First-principles data

Crystal, Symmetry, Case, Theory, Remark, Result
LiCuAlGaSe4, Ama2, -, r²SCAN, -, calculated E_gap 0.8 eV
TiLi2Cl6, No. 162, -, PET-OMAD-S+D3(BJ) (machine-learned potential), -, c44 7.14 GPa; ν (Hill average) 0.246
MoW, No. 35, -, WC, -, V/N 16 Å³ per atom
FeW2B2, No. 127, -, LAK, -, average DOS within approximately ±0.2 eV of the Fermi level 0.411 states/eV per atom; spin polarization near E_F 16.99 %; max. atomic spin moment m_s 2.450 μ_B
Heusler AlRu2Nb, -, -, GGA-PBEsol, -, average DOS within approximately ±0.2 eV of the Fermi level 0.085 states/eV per atom; Hill-averaged shear modulus G_H 125.4 GPa; aggregate Young's modulus Y (VRH) 322.0 GPa; c11 427.3 GPa; c12 159.8 GPa; c44 120.0 GPa
NiFeCo2S6, No. 146, +1.5% uniaxial strain along [0001], GGA-PBEsol, -, length of lattice vector a 5.607 Å; c-axis length 15.03 Å; density 5.173 g/cm3; average nearest-neighbor distance 2.184 Å; shortest Co–neighbor distance in the first coordination shell 2.178 Å; first-shell Co bond distance (max.) 2.274 Å
PuCaO4, No. 166, -, r²SCAN, doubtful, average DOS within approximately ±0.2 eV of the Fermi level 0.535 states/eV per atom; spin polarization near E_F 100 %
RuCo3Ni2Si4, No. 42, -, r²SCAN, -, V/N 12 Å³ per atom
Al6In2As7P, No. 156, -, rSCAN, doubtful, electron band mass 0.33 m0
AgGaSO, Pc, P1 order with 50% unlike pairs, GW (G₀W₀@r²SCAN), -, calculated E_gap 1.6 eV
SnPb2ZnTe4, No. 10, -, r²SCAN, -, Zn-site bond length averaged over the 6 nearest neighbours 2.992 Å
Ca2MnO3, Immm, +3.6% uniaxial strain along [010], r²SCAN, doubtful, harmonic average of the effective mass of holes over crystal directions 5.067 m0
2H-NbSe2, P63/mmc, -, optB88-vdW, -, average DOS within approximately ±0.2 eV of the Fermi level 0.993 states/eV per atom
Li2Mg2Ca3P4, No. 164, -, GGA-PBEsol, -, ΔH_f -1.0 eV atom⁻¹
ilmenite-type ZnGeO3, -, -, rigid-ion Morse (force field), -, V/N 10 Å³ per atom
SnU, No. 123, -, PBEsol+SOC, -, average DOS within approximately ±0.2 eV of the Fermi level 2.269 states/eV per atom; max. atomic spin moment m_s 1.690 μ_B; maximum on-site orbital magnetic moment (absolute value) 0.937 μ_B
Zr6Hf2ON, No. 225, -, r²SCAN, -, average DOS within approximately ±0.2 eV of the Fermi level 0.771 states/eV per atom
AuS2Cl, C2221, +1% uniaxial strain along [100], DD-r²SCANH, -, calculated E_gap 1.9 eV
C10H8Br2F2Sb2Ni, No. 2, -, rVV10, -, density 3.204 g/cm3; average nearest-neighbor distance 1.353 Å; length of lattice vector a 3.819 Å; lattice constant b 8.875 Å; c-axis length 9.758 Å; Ni-site bond length averaged over the 2 nearest neighbours 1.844 Å
2H-NiBaO3, No. 194, -, SCAN, -, electron band mass 1.48 m0
SnCs2F2Br4, No. 12, -, r²SCAN, -, ΔH_f -2.0 eV atom⁻¹
ZnCd5SSe5, No. 156, -2% biaxial strain in the (0001) plane, HSE, -, V/N 27 Å³ per atom
Bi2AsSeCl, No. 119, at 2 GPa, r²SCAN, -, volume strain ε_V -3.556 %
MoV2TaO6, No. 146, -1.6% biaxial strain in the (0001) plane, PET-OMat-S (machine-learned potential), doubtful: it relaxed to a cell whose proportions differ from the given one's by over 8%, strain-induced change in total energy 4.710 meV/atom; ⟨σ_∥⟩ (tension positive) -3.911 GPa
Cu7Ge, No. 225, -, r²SCAN, -, bulk modulus 152 GPa
AlCu2AuMg4, No. 12, +0.75% shear strain between [100] and [010], MS-B86bl, -, average DOS within approximately ±0.2 eV of the Fermi level 0.277 states/eV per atom
Sn2Ir2SeS, No. 7, -, LDA, -, calculated E_gap 0.6 eV
Sb2S2Se, No. 58, -, LDA, doubtful: it includes the strain energy of another functional's geometry, ΔH_f -0.3 eV atom⁻¹
TaRuNi4, F-43m, -, LDA, -, average DOS within approximately ±0.2 eV of the Fermi level 1.191 states/eV per atom; spin polarization near E_F -2.32 %; max. atomic spin moment m_s 0.257 μ_B
Pd7Ge4, No. 44, -, BEEF-vdW, doubtful: it includes the strain energy of another functional's geometry, ΔH_f -0.4 eV atom⁻¹
Ni4CoPt, No. 47, -, GGA-PBEsol, -, net spin moment 0.8 μB/atom
Bi2Ba4S, No. 139, -, MACE-MPA-0 (machine-learned potential), -, V/N 46 Å³ per atom